Simulation summary

compound	space group	system	functional	result
intermetallic Pt6ZnAl	P4/mmm, no. 123	substitutional Ge on the Al site, site fraction 1/4	DFT (PBEsol)	electronic DOS in a window of about ±0.4 eV centered on the Fermi energy 0.664 states/eV per atom
ScTaC2 (scandium tantalum carbide)	R-3m, no. 166	substitutional Ti on the Ta site, site fraction 1/7	DFT (PBEsol)	electronic DOS in a window of about ±0.4 eV centered on the Fermi energy 0.181 states/eV per atom
intermetallic PdCu4Al4Sn	Cm, no. 8	-	DFT (PBEsol)	electronic DOS in a window of about ±0.4 eV centered on the Fermi energy 0.221 states/eV per atom
C15 HfW2	Fd-3m	-	DFT (PBEsol)	electronic DOS in a window of about ±0.4 eV centered on the Fermi energy 0.444 states/eV per atom
Si2CGe	R3m, no. 160	substitutional vanadium on the Si site (3-fold site), site fraction 1/14	DFT (PBE)	electronic DOS in a window of about ±0.4 eV centered on the Fermi energy 0.267 states/eV per atom; spin polarization near the Fermi level 28.52 %; cell spin magnetic moment 2.574 μB; highest spin magnetic moment among all atomic sites 1.887 μB
intermetallic Y5Ir3	P4/ncc, no. 130	substitutional Sc on the Y site (10-fold site), site fraction 1/20	DFT (PBE)	electronic DOS in a window of about ±0.4 eV centered on the Fermi energy 0.685 states/eV per atom
Ga2NAs	R3m, no. 160	substitutional S on the N site, S doping level: 14.3%	AM05	electronic DOS in a window of about ±0.4 eV centered on the Fermi energy 0.179 states/eV per atom
fluorite-type CoSi2	Fm-3m	Pt substituting for Co, 1 in 8	DFT (PBE)	electronic DOS in a window of about ±0.4 eV centered on the Fermi energy 0.321 states/eV per atom